Simulation summary

When HfTiInN (space group P-3m1) is calculated with r2SCAN meta-GGA, the bulk modulus B is 151 GPa.
We ran r2SCAN meta-GGA on a Sc2Ni3Ru(10-10) slab (space group P6_3/mmc) and found that its surface energy is 1.88 J/m².
We ran r2SCAN meta-GGA on Zr4Pt2O (space group Fd-3m) and found that its net magnetization is 0.00 Bohr magnetons per atom.
When the (105) surface of Fe4Ni5 (space group I4/mmm) is calculated with r2SCAN meta-GGA, the surface energy is 2.51 J/m².
When a CaCu6Ga6(0 1 0) slab (space group Immm) is calculated with RPBE (remark: relaxed again to a volume 8% larger than its try's), the DFT (RPBE) adsorption energy for N* is 0.37 eV.
When a spiroffite-type Co2Te3O8(1 1 1) slab is calculated with r2SCAN meta-GGA, the molecular adsorption energy of NH3 with the functional used is -1.13 eV.
We ran r2SCAN meta-GGA on a CsYW2O8(0 2 1) slab (space group C2/c) and found that its surface energy is 0.74 J/m².
We ran r2SCAN meta-GGA on BiAl(BO3)2 (space group C2) and found that its bulk modulus B is 29 GPa.
When a plumbous iodide(0001) slab (space group P-3m1) is calculated with r2SCAN+rVV10, the depth of the conduction band minimum below the vacuum level in semilocal DFT is 3.70 eV and the semilocal ionization energy is 6.16 eV.
We ran r2SCAN meta-GGA on orthorhombic tungsten monoboride (face: (0 1 0), rich: B) and found that its E_surf of the energetically preferred (010) termination in the B-rich limit is 2.60 J/m² and its Φ of the (010) surface (lowest-energy termination, B-rich limit) is 4.55 eV.
We ran DFT-LDA on a SrCaSi3(1 0 1) slab (space group Cmcm) and found that its surface energy is 0.82 J/m².
When ScHf3N4 (space group P63/mmc) (no spin) is calculated with r2SCAN meta-GGA, the ΔEf is -1.93 eV/atom.
We ran HSE06 hybrid DFT on Hg2I3Br (space group Cm) and found that its theoretical direct band gap is 2.84 eV and its bandgap calculated with spin–orbit coupling (SOC) is 2.53 eV.
We ran r2SCAN+rVV10 on SmCr4Al8 (space group I4/mmm) and found that its volume per atom is 16.3 Å3/atom.
When SrNiAl4 (space group Pmma) is calculated with RPA on RPBE's orbitals, for r2SCAN's lowest face, the surface energy in the random phase approximation is 0.98 J/m².
When a neutral Ag vacancy in AgCuZnSiTe4 (space group I-4) (under silver-rich conditions) is calculated with r2SCAN+rVV10, the E_form is -0.02 eV.
We ran r2SCAN meta-GGA on a Nb3Mo3AlSn(2-1-13) slab (space group R3) and found that its surface energy is 2.48 J/m².
When a ScZrSn(0001) slab (space group P6_3/mmc) is calculated with r2SCAN meta-GGA, the surface energy is 1.37 J/m².
We ran r2SCAN meta-GGA on HoInO3 (space group P63cm) and found that its bulk modulus B is 164 GPa.
We ran r2SCAN meta-GGA on the (10-12) surface of dhcp La (space group P63/mmc) and found that its WF is 2.89 eV. When La (α, hexagonal, P63/mmc) is measured, the work function is 3.5 eV.
We ran r2SCAN+rVV10 on a Zr2Al3(1 2 0) slab (space group Fdd2) and found that its WF is 4.32 eV.
When the (102) surface of ZrTi2Co3 (space group P4/mmm) is calculated with r2SCAN meta-GGA, the WF is 3.87 eV.
When the (010) surface of Li5GaGe2O8 (space group P21) is calculated with r2SCAN meta-GGA, the surface energy is 1.03 J/m².
When Zn4Fe4Rh3TiO16 (space group P-1) is calculated with r2SCAN+U, the net magnetization is 0.00 Bohr magnetons per atom.
We ran r2SCAN+rVV10 on tetraphosphorus hexasulfide (space group P2_1/m) and found that its theoretical density is 2.23 g/cm3, its ΔE vs. competing phases is 15 meV per atom and its cohesive energy is 3.46 eV/atom.
When MgZnSe2 (space group I-42d) is calculated with G0W0@r2SCAN (with r2SCAN's spin-orbit coupling added), the theoretical lowest direct energy gap at the G0W0 level including spin–orbit interaction is 3.51 eV and the theoretical minimum direct gap minus fundamental gap from G0W0 with spin-orbit coupling is 0.00 eV.
When a rhombohedral tetraaluminium tricarbide(10-10) slab (space group R-3m) is calculated with r2SCAN meta-GGA, the surface energy is 2.14 J/m².
We ran r2SCAN meta-GGA on a copper diarsenate(1 1 0) slab (space group C2/c) and found that its energy of hydrogen adsorption with the regularized-restored SCAN (r²SCAN) functional is -0.76 eV.
We ran r2SCAN+rVV10 on a neutral La vacancy in La4Se7S (space group P1) (under lanthanum-rich conditions) and found that its E_form is 6.94 eV.
When Ir3Ge7-type trimolybdenum heptaantimonide is calculated with r2SCAN meta-GGA, the theoretical density is 8.51 g/cm3, the ΔE vs. competing phases is 1 meV per atom, the cohesive energy is 3.47 eV/atom and the DOS at the Fermi level is 0.90 per eV per atom.
We ran RPBE on the (010) surface of KPrCdTe3 (space group Cmcm) (remark: relaxed again to a b axis 8% longer than its try's) and found that its DFT (RPBE) adsorption energy for H* is 1.61 eV.
We ran r2SCAN+rVV10 on Pr2Zn2I (space group P6_3/mmc) (remark: 4f moments left out) and found that its net magnetization is 0.00 Bohr magnetons per atom.